Relaxed structures from a DFT study of CO2 adsorbed on Ru/Si-terminated CsCl-type RuSi(110) precovered with 6.2 CO per nm²

They can include metastable forms and reference structures, such as a clean host or a free molecule. Learned potentials proposed many of the starting structures, and made any amorphous part.

A slab (C7O8Ru32Si32), relaxed in rev-vdW-DF2 with the first 32 atoms held:
79
Lattice="10.1525 0 0 -3.3842 9.5719 0 0 0 25" pbc="T T F"
Ru 0.846 1.196 6
Si 3.384 1.196 6
Ru 5.922 1.196 6
Si 8.46 1.196 6
Si 0 3.59 6
Ru 2.538 3.59 6
Si 5.076 3.59 6
Ru 7.614 3.59 6
Ru -0.846 5.982 6
Si 1.692 5.982 6
Ru 4.23 5.982 6
Si 6.768 5.982 6
Si -1.692 8.375 6
Ru 0.846 8.375 6
Si 3.384 8.375 6
Ru 5.922 8.375 6
Si 0 0 8.072
Ru 2.538 0 8.072
Si 5.076 0 8.072
Ru 7.614 0 8.072
Ru -0.846 2.393 8.072
Si 1.692 2.393 8.072
Ru 4.23 2.393 8.072
Si 6.768 2.393 8.072
Si -1.692 4.786 8.072
Ru 0.846 4.786 8.072
Si 3.384 4.786 8.072
Ru 5.922 4.786 8.072
Ru -2.538 7.179 8.072
Si 0 7.179 8.072
Ru 2.538 7.179 8.072
Si 5.076 7.179 8.072
Ru 5.97 1.144 10.123
Ru 0.801 1.186 10.09
Ru 2.493 3.638 10.08
Si 5.057 3.571 10.133
Ru 0.865 8.355 10.137
Si 3.371 1.248 10.164
Si 8.458 1.179 10.154
Si 0.014 3.551 10.174
Ru 7.601 3.589 10.169
Ru -0.854 5.984 10.184
Si 1.671 5.965 10.156
Ru 4.238 5.974 10.171
Si 6.773 5.986 10.166
Si -1.675 8.399 10.172
Si 3.373 8.358 10.161
Ru 5.928 8.356 10.18
Ru 4.23 2.443 12.067
Si 0.077 0.043 12.177
Ru 2.579 0.112 12.182
Si 6.72 2.358 12.191
Si 3.359 4.726 12.193
Si 8.446 4.795 12.178
Si 5.094 7.157 12.178
Si 0.001 7.276 12.21
Si 5.058 0.02 12.262
Ru 9.283 2.332 12.288
Ru 0.83 4.69 12.324
Ru 5.932 4.777 12.339
Ru 2.495 7.11 12.297
Ru -2.505 7.213 12.345
Ru 4.181 9.521 12.308
Si 1.739 2.429 12.768
C 9.052 2.465 14.179
C 5.774 4.631 14.226
C 0.589 4.905 14.204
C 2.579 7.073 14.204
C 4.442 9.37 14.197
C 2.399 0.649 14.251
C 7.601 7.214 14.252
O 1.96 1.939 14.419
O -0.711 9.5 15.17
O 8.887 2.545 15.316
O 0.426 5.02 15.338
O 4.624 9.256 15.329
O 5.666 4.524 15.369
O 2.628 7.035 15.353
O 7.539 7.164 15.4

A slab (C7O8Ru32Si32), relaxed in rev-vdW-DF2 with the first 32 atoms held:
79
Lattice="10.1525 0 0 -3.3842 9.5719 0 0 0 25" pbc="T T F"
Ru 0.846 1.196 6
Si 3.384 1.196 6
Ru 5.922 1.196 6
Si 8.46 1.196 6
Si 0 3.59 6
Ru 2.538 3.59 6
Si 5.076 3.59 6
Ru 7.614 3.59 6
Ru -0.846 5.982 6
Si 1.692 5.982 6
Ru 4.23 5.982 6
Si 6.768 5.982 6
Si -1.692 8.375 6
Ru 0.846 8.375 6
Si 3.384 8.375 6
Ru 5.922 8.375 6
Si 0 0 8.072
Ru 2.538 0 8.072
Si 5.076 0 8.072
Ru 7.614 0 8.072
Ru -0.846 2.393 8.072
Si 1.692 2.393 8.072
Ru 4.23 2.393 8.072
Si 6.768 2.393 8.072
Si -1.692 4.786 8.072
Ru 0.846 4.786 8.072
Si 3.384 4.786 8.072
Ru 5.922 4.786 8.072
Ru -2.538 7.179 8.072
Si 0 7.179 8.072
Ru 2.538 7.179 8.072
Si 5.076 7.179 8.072
Ru 5.866 1.242 10.13
Si 8.445 1.169 10.145
Ru 7.672 3.542 10.131
Si 5.091 3.614 10.146
Ru 4.156 6.046 10.133
Si 6.764 5.953 10.146
Ru 5.997 8.313 10.134
Si 3.39 8.407 10.145
Ru 0.839 1.194 10.175
Si 3.381 1.206 10.163
Si 0.004 3.58 10.161
Ru 2.545 3.593 10.173
Ru -0.832 5.967 10.178
Si 1.687 5.994 10.162
Si -1.687 8.366 10.163
Ru 0.832 8.392 10.177
Ru 5.896 4.809 12.066
Ru 4.258 9.549 12.067
Si 5.107 0.039 12.229
Si 1.691 2.393 12.2
Si 8.427 4.747 12.221
Si 3.411 4.83 12.209
Si 0 7.18 12.209
Si 5.078 7.179 12.248
Si 6.743 9.53 12.217
Ru 2.499 0.032 12.331
Ru 4.273 2.396 12.331
Si 6.766 2.395 12.251
Ru 9.262 2.389 12.338
Ru 0.886 4.756 12.328
Ru -2.493 7.121 12.342
Ru 2.492 7.241 12.342
C 9.329 2.139 14.216
C 4.167 2.691 14.207
C 0.78 4.818 14.221
C 7.494 7.022 14.231
C 2.686 7.285 14.226
C -0.768 9.538 14.223
O 4.097 2.903 15.339
O 9.362 1.967 15.358
O 0.711 4.856 15.373
O 7.387 6.937 15.377
O 2.813 7.321 15.374
O -0.691 9.498 15.375
O 6.412 0.845 15.538
C 6.878 0.502 16.558
O 7.344 0.159 17.57

A slab (C7O8Ru32Si32), relaxed in rev-vdW-DF2 with the first 32 atoms held:
79
Lattice="10.1525 0 0 -3.3842 9.5719 0 0 0 25" pbc="T T F"
Ru 0.846 1.196 6
Si 3.384 1.196 6
Ru 5.922 1.196 6
Si 8.46 1.196 6
Si 0 3.59 6
Ru 2.538 3.59 6
Si 5.076 3.59 6
Ru 7.614 3.59 6
Ru -0.846 5.982 6
Si 1.692 5.982 6
Ru 4.23 5.982 6
Si 6.768 5.982 6
Si -1.692 8.375 6
Ru 0.846 8.375 6
Si 3.384 8.375 6
Ru 5.922 8.375 6
Si 0 0 8.072
Ru 2.538 0 8.072
Si 5.076 0 8.072
Ru 7.614 0 8.072
Ru -0.846 2.393 8.072
Si 1.692 2.393 8.072
Ru 4.23 2.393 8.072
Si 6.768 2.393 8.072
Si -1.692 4.786 8.072
Ru 0.846 4.786 8.072
Si 3.384 4.786 8.072
Ru 5.922 4.786 8.072
Ru -2.538 7.179 8.072
Si 0 7.179 8.072
Ru 2.538 7.179 8.072
Si 5.076 7.179 8.072
Si 8.448 1.166 10.143
Ru 5.855 1.251 10.132
Ru 7.68 3.533 10.132
Si 5.089 3.618 10.146
Ru 4.164 6.039 10.132
Si 6.756 5.954 10.146
Ru 5.989 8.32 10.132
Si 3.396 8.406 10.142
Ru 0.85 1.187 10.177
Si 3.381 1.205 10.163
Si 0.004 3.579 10.161
Ru 2.536 3.599 10.175
Ru -0.843 5.973 10.175
Si 1.688 5.993 10.161
Si -1.689 8.366 10.163
Ru 0.842 8.386 10.177
Ru 5.921 4.786 12.066
Ru 4.231 9.571 12.065
Si 5.108 0.041 12.227
Si 1.696 2.392 12.199
Si 8.429 4.746 12.214
Si 3.415 4.825 12.214
Si -0.005 7.18 12.199
Si 6.737 9.531 12.226
Ru 2.537 0.001 12.331
Ru 4.235 2.423 12.339
Si 6.769 2.39 12.258
Ru 9.308 2.368 12.339
Ru 0.847 4.785 12.323
Ru 7.612 7.147 12.339
Ru 2.533 7.205 12.339
Si 5.075 7.181 12.258
C 2.539 -0.001 14.229
C 9.329 2.251 14.227
C 4.255 2.633 14.23
C 0.842 4.786 14.221
C 7.585 6.941 14.23
C 2.515 7.316 14.227
O 9.357 2.187 15.38
O 4.264 2.795 15.371
O 0.839 4.786 15.375
O 7.571 6.782 15.372
O 2.487 7.376 15.381
O -0.845 9.57 15.383
C 7.607 0.002 15.989
O 6.686 0.723 15.968
O 5.143 8.853 15.993

A slab (C7O8Ru32Si32), relaxed in rev-vdW-DF2 with the first 32 atoms held:
79
Lattice="10.1525 0 0 -3.3842 9.5719 0 0 0 25" pbc="T T F"
Ru 0.846 1.196 6
Si 3.384 1.196 6
Ru 5.922 1.196 6
Si 8.46 1.196 6
Si 0 3.59 6
Ru 2.538 3.59 6
Si 5.076 3.59 6
Ru 7.614 3.59 6
Ru -0.846 5.982 6
Si 1.692 5.982 6
Ru 4.23 5.982 6
Si 6.768 5.982 6
Si -1.692 8.375 6
Ru 0.846 8.375 6
Si 3.384 8.375 6
Ru 5.922 8.375 6
Si 0 0 8.072
Ru 2.538 0 8.072
Si 5.076 0 8.072
Ru 7.614 0 8.072
Ru -0.846 2.393 8.072
Si 1.692 2.393 8.072
Ru 4.23 2.393 8.072
Si 6.768 2.393 8.072
Si -1.692 4.786 8.072
Ru 0.846 4.786 8.072
Si 3.384 4.786 8.072
Ru 5.922 4.786 8.072
Ru -2.538 7.179 8.072
Si 0 7.179 8.072
Ru 2.538 7.179 8.072
Si 5.076 7.179 8.072
Si 8.454 1.165 10.144
Ru 5.847 1.259 10.134
Ru 7.688 3.526 10.133
Si 5.081 3.619 10.146
Ru 4.173 6.031 10.131
Si 6.753 5.957 10.146
Ru 5.979 8.329 10.13
Si 3.4 8.403 10.145
Ru 0.86 1.181 10.177
Si 3.379 1.207 10.162
Si 0.005 3.579 10.162
Ru 2.525 3.606 10.178
Ru -0.852 5.979 10.174
Si 1.688 5.993 10.162
Si -1.688 8.366 10.162
Ru 0.852 8.379 10.175
Ru 7.588 0.024 12.067
Ru 5.947 4.763 12.066
Si 5.1 0.041 12.219
Si 1.692 2.394 12.208
Si 6.767 2.394 12.249
Si 8.434 4.741 12.209
Si 3.418 4.825 12.222
Si 0.003 7.181 12.201
Si 6.735 9.532 12.226
Ru -0.801 2.333 12.343
Ru 4.186 2.449 12.343
Ru 0.809 4.817 12.329
Ru 2.583 7.186 12.337
Si 5.078 7.176 12.251
Ru 7.572 7.174 12.332
Ru -0.81 9.54 12.332
C 2.432 0.04 14.221
C 9.17 2.285 14.228
C 4.342 2.548 14.232
C 0.909 4.76 14.222
C 7.671 6.883 14.206
C 2.524 7.432 14.22
O 7.733 6.678 15.341
O 2.327 0.083 15.371
O 9.056 2.25 15.378
O 4.442 2.632 15.379
O 0.974 4.726 15.375
O 2.491 7.596 15.362
O 5.435 8.752 15.531
C 5.624 8.979 16.666
O 5.813 9.204 17.794

A slab (C7O8Ru32Si32), relaxed in rev-vdW-DF2 with the first 32 atoms held:
79
Lattice="10.1525 0 0 -3.3842 9.5719 0 0 0 25" pbc="T T F"
Ru 0.846 1.196 6
Si 3.384 1.196 6
Ru 5.922 1.196 6
Si 8.46 1.196 6
Si 0 3.59 6
Ru 2.538 3.59 6
Si 5.076 3.59 6
Ru 7.614 3.59 6
Ru -0.846 5.982 6
Si 1.692 5.982 6
Ru 4.23 5.982 6
Si 6.768 5.982 6
Si -1.692 8.375 6
Ru 0.846 8.375 6
Si 3.384 8.375 6
Ru 5.922 8.375 6
Si 0 0 8.072
Ru 2.538 0 8.072
Si 5.076 0 8.072
Ru 7.614 0 8.072
Ru -0.846 2.393 8.072
Si 1.692 2.393 8.072
Ru 4.23 2.393 8.072
Si 6.768 2.393 8.072
Si -1.692 4.786 8.072
Ru 0.846 4.786 8.072
Si 3.384 4.786 8.072
Ru 5.922 4.786 8.072
Ru -2.538 7.179 8.072
Si 0 7.179 8.072
Ru 2.538 7.179 8.072
Si 5.076 7.179 8.072
Ru 0.867 1.154 10.062
Si 8.474 1.218 10.127
Si 0.013 3.54 10.148
Ru 2.533 3.615 10.111
Ru 7.558 3.632 10.113
Ru 0.882 8.345 10.144
Si 3.351 1.208 10.2
Ru 5.914 1.196 10.17
Si 5.063 3.588 10.159
Ru -0.847 5.981 10.189
Si 1.681 5.964 10.167
Ru 4.236 5.985 10.184
Si 6.766 5.99 10.166
Si -1.676 8.384 10.173
Si 3.383 8.376 10.163
Ru 5.912 8.378 10.163
Ru -0.823 2.359 12.053
Si 0.024 0.03 12.188
Ru 2.554 0.031 12.215
Si 6.824 2.42 12.195
Si 3.323 4.735 12.183
Si 8.446 4.729 12.196
Si 0.011 7.24 12.217
Si 5.087 7.215 12.188
Si 1.663 9.537 12.207
Ru 7.587 0.045 12.317
Ru 4.182 2.438 12.28
Ru 5.961 4.755 12.315
Ru 2.556 7.135 12.33
Ru 7.584 7.198 12.314
Ru 0.803 4.726 12.351
Si 1.672 2.416 12.765
C 7.805 0.145 14.204
C 4.525 2.2 14.15
C 0.578 4.754 14.236
C 5.617 4.943 14.186
C -2.436 7.06 14.218
C 2.559 7.171 14.236
C 2.135 0.545 14.253
O 1.644 1.822 14.396
O -1.027 9.408 15.197
O 7.95 0.223 15.344
O 4.768 2.05 15.265
O 5.375 5.061 15.307
O 0.431 4.758 15.379
O -2.385 6.894 15.355
O 2.567 7.197 15.388
